DFT results

SrLaCo (Cmcm) / HSE / volume: 33.8 A^3/atom
CdHfN2 (R-3m) / HSE / volume: 12.6 A^3/atom
AgCuIn2 (Amm2) / r²SCAN / volume: 19.2 A^3/atom
Ba2CoGa (R3m), uniaxially strained by +1% along [11-20] / r²SCAN / volume: 35.6 A^3/atom
inverse perovskite La3InO, uniaxially strained by +0.75% along [110] / r²SCAN / volume: 26.4 A^3/atom
NaMgBN2 (I-4m2), uniaxially strained by -0.75% along [001] / r²SCAN / volume: 14.7 A^3/atom
Cd6S3SeTe2 (C2/m) / r²SCAN / volume: 23.3 A^3/atom
LiAlS2 (lithium aluminum disulfide) (I-42d) / r²SCAN / volume: 19.8 A^3/atom